Computed values

Crystal, Case, Method, Bond length between Mo and the ligand O atom [angstrom], Shortest molybdenum–water bond length [angstrom], Maximum Mo–O(water) bond length [angstrom]
aqueous [Mo(H3SiO4)(H2O)5]²⁺, "octahedral, quartet, ligand bound by 1 O, protonated at O ×3; ligand, in any protonation state: silicate", B3LYP-D4/C-PCM with no outer waters, 2.023, 2.152, 2.189